{"formula": "trigonal GaAl₂PAs₂ (112̄0) surface", "sg": "P3m1", "case": "d_slab = 7.9 Å", "xc": "r2SCAN meta-GGA", "remark": "doubtful: it includes the strain energy of another functional's geometry", "surface energy per unit area [J/m2]": 0.85}
{"formula": "orthorhombic Ti₂NbCN₂", "sg": "Immm", "xc": "DFT (PBEsol)", "average volume per atom [Å3/atom]": 9.9}
{"formula": "cubic Ba₂AlTaO₆", "sg": "Fm3̄m", "case": "neutral Ta vacancy defect, 40-atom supercell", "xc": "DFT (PBEsol)", "mean outward displacement of first-shell atoms from the defect site [Å]": 0.165, "displacement d_max of the most displaced host atom [Å]": 0.165}
{"formula": "cuprite (Cu₂O)", "case": "(1 1 1)-oriented surface, d_slab = 5.0 Å", "xc": "DFT (PBE)", "average nearest-neighbor distance [Å]": 1.849, "separation of the film's two opposite outermost atomic planes [Å]": 4.011, "minimum nearest-neighbour distance [Å]": 1.826}